Calculated properties

Within ωB97M-V/C-PCM//B3LYP-D4, the aqueous oxidation of the Si-Si bond of Si(OSiH3)(SiH3)2-SiH3 (a cluster model of silicon under its native oxide) by HO2⁻ (microsolvated by 3 additional H2O, etchant at 1 M, multistep oxidative route, not the lowest identified) (remark: this method missed its lab check) is found to have a Gibbs energy of activation at 25 °C taken as the largest increase from the reactants or any preceding minimum of 27.8 kJ mol⁻¹.

the aqueous cleavage of the Si-O bond of Si(C2H5)(OH)2-OSiH3 (a cluster model of a low-k film or a silane's monolayer) by HF2⁻ (3 extra explicit H2O, [etchant] = 1 M, associative pathway) was studied in LC-ωPBE-D3(BJ)/SMD//B3LYP-D4 (remark: this method missed its lab check; a lower path may exist), where its Gibbs energy of activation at 25 °C taken as the largest increase from the reactants or any preceding minimum equals 70.7 kJ mol⁻¹ and its decadic logarithm of the Eyring–Polanyi rate per bond in s⁻¹ at 25 °C with etchant at 1 mol dm⁻³ equals 0.4.

Within PBE0-D3(BJ)/SMD//B3LYP-D4, Si–Si bond rupture in aqueous medium with HF2⁻ as the etching species (silicon represented by the cluster SiH2(OH)–SiH2OH) (3 extra explicit H2O, [etchant] = 1 M, associative pathway) (remark: this method missed its lab check) is found to have a Gibbs energy of activation at 25 °C taken as the largest increase from the reactants or any preceding minimum of 68.6 kJ mol⁻¹ and a decadic logarithm of the Eyring–Polanyi rate per bond in s⁻¹ at 25 °C with etchant at 1 mol dm⁻³ of 0.8.

the aqueous oxidation of the Si-C bond of SiF3-CH3 (a cluster model of a low-k organosilicate) by HO2⁻ (3 extra explicit H2O, [etchant] = 1 M, multistep oxidation pathway) was studied in PBE0-D3(BJ)/SMD//B3LYP-D4 (remark: this method missed its lab check; B3LYP-D4 and ωB97M-V disagree, so the saddle may be misplaced), where its overall free-energy barrier ΔG‡ (25 °C, largest climb from the reactants or any earlier minimum, even an off-pathway one) equals 108.9 kJ mol⁻¹ and its decadic logarithm of the Eyring–Polanyi rate per bond in s⁻¹ at 25 °C with etchant at 1 mol dm⁻³ equals -6.3.

aqueous-phase Si–O bond rupture by HF2⁻ in a strained SiO2 model (SiF2-O unit of the SiF2O(SiH2O)2 ring) (3 extra explicit H2O, [etchant] = 1 M, associative pathway) was studied in r2SCAN-D4/SMD//B3LYP-D4 (remark: this method missed its lab check), where its Gibbs energy of activation at 25 °C taken as the largest increase from the reactants or any preceding minimum equals 16.9 kJ mol⁻¹ and its decadic logarithm of the Eyring–Polanyi rate per bond in s⁻¹ at 25 °C with etchant at 1 mol dm⁻³ equals 9.8.

the wet-etch step in which aqueous F⁻ breaks the Ge-Sn bond of the GeSn cluster model GeH3-SnH3 (reactants plus 3 explicit H2O, etchant conc. 1 M, direct non-adduct route) was studied in ωB97M-V/C-PCM//B3LYP-D4 (remark: this method missed its lab check), where its Gibbs energy of activation at 25 °C taken as the largest increase from the reactants or any preceding minimum equals 131.4 kJ mol⁻¹ and its decadic logarithm of the Eyring–Polanyi rate per bond in s⁻¹ at 25 °C with etchant at 1 mol dm⁻³ equals -10.2.

Within r2SCAN-D4/SMD//B3LYP-D4, the aqueous cleavage of the Zn-O bond of Zn(OH)(H2O)2-OIn(OH)2(H2O) (a cluster model of an oxide of In, Ga, Zn or Sn, such as IGZO or ITO) by H3PO4 (3 further explicit waters, etchant at 1 mol/L, a path on which the metal first binds the new group) (remark: this method missed its lab check; the metal has fewer neighbors than in many solids, so may react far more easily than its film; the metal may hold too few waters; ωB97M-V's barriers on metals are below measured ones; forms with a further bridge, which can be much lower, were left out) is found to have a Gibbs energy of activation at 25 °C taken as the largest increase from the reactants or any preceding minimum of 32.0 kJ mol⁻¹ and a decadic logarithm of the Eyring–Polanyi rate per bond in s⁻¹ at 25 °C with etchant at 1 mol dm⁻³ of 7.2.

Within LC-ωPBE-D3(BJ)/SMD//B3LYP-D4, H2PO4⁻-mediated Si–N bond breaking in the Si(NHSiH3)2(OH)-NHSiH3 cluster model of silicon nitride in water (3 extra explicit H2O, [etchant] = 1 M, associative pathway) (remark: this method missed its lab check; ωB97M-V's Si-N barriers are far below those from measured etch rates) is found to have a Gibbs energy of activation at 25 °C taken as the largest increase from the reactants or any preceding minimum of 50.3 kJ mol⁻¹ and a decadic logarithm of the Eyring–Polanyi rate per bond in s⁻¹ at 25 °C with etchant at 1 mol dm⁻³ of 4.0.

Within PBE0-D3(BJ)/SMD//B3LYP-D4, the aqueous cleavage of the Si-Ge bond of Si(OSiH3)(GeH3)2-GeH3 (a cluster model of SiGe under its native oxide) by F⁻ (3 extra explicit H2O, [etchant] = 1 M, associative pathway) (remark: this method missed its lab check; ωB97M-V's barriers for Ge and SiGe are far above those from measured etch rates) is found to have a Gibbs energy of activation at 25 °C taken as the largest increase from the reactants or any preceding minimum of 73.9 kJ mol⁻¹ and a decadic logarithm of the Eyring–Polanyi rate per bond in s⁻¹ at 25 °C with etchant at 1 mol dm⁻³ of -0.2.

Within LC-ωPBE-D3(BJ)/SMD//B3LYP-D4, HF-induced Si–O scission of Si(OSiH3)2(NH2)-OSiH3 (SiON cluster model) in water (3 additional explicit water molecules, 1 M etchant, associative pathway, not the lowest path found) (remark: this method missed its lab check; the vibrations don't confirm a saddle) is found to have a Gibbs energy of activation at 25 °C taken as the largest increase from the reactants or any preceding minimum of 41.1 kJ mol⁻¹.

Within r2SCAN-D4/SMD//B3LYP-D4, the aqueous cleavage of the Si-O bond of Si(OPO(OH)2)(OSiH3)2-OSiH3 (a cluster model of SiO2) by OH⁻ (3 extra explicit H2O, [etchant] = 1 M, associative pathway) (remark: this method missed its lab check) is found to have a Gibbs energy of activation at 25 °C taken as the largest increase from the reactants or any preceding minimum of 38.7 kJ mol⁻¹ and a decadic logarithm of the Eyring–Polanyi rate per bond in s⁻¹ at 25 °C with etchant at 1 mol dm⁻³ of 6.0.

Within ωB97M-V/SMD//B3LYP-D4, the aqueous etch step in which acid hydrolysis with H3O⁺ breaks the Si-N bond of SiF2-NH in silicon nitride modeled as the ring cluster SiF2NH(SiH2NH)2 (3 additional explicit water molecules, 1 M etchant, associative pathway, not the lowest path found) (remark: this method missed its lab check; rough, as a constrained structure stands in for a saddle; ωB97M-V's Si-N barriers are far below those from measured etch rates) is found to have a Gibbs energy of activation at 25 °C taken as the largest increase from the reactants or any preceding minimum of 58.5 kJ mol⁻¹.